Calculated properties

formula  system  theory  remark  ¹⁷O C_Q [MHz]
low-density a-InGaZnO<sub>4</sub> model with ρ = 5.24 g·cm⁻³  O atom (bonded to 1 In, 1 Ga and 1 Zn; 2.89 Å from the defect) at interstitial H (charge -1; as H on metal; nearest metals Zn at 1.6 Å, Zn at 1.7 Å, Ga at 3.0 Å, In at 3.1 Å and Zn at 3.1 Å)  HSE06 on r²SCAN geometries  such values missed their lab check; a learned potential made the glass; usually not the lowest form at this charge; includes a lasting rearrangement of the glass  5.21